DFT results

* Al3RhGa2 (space group Immm): r2SCAN+rVV10 density of states N(E) averaged over approximately EF ± 0.2 eV 0.223 states/eV per atom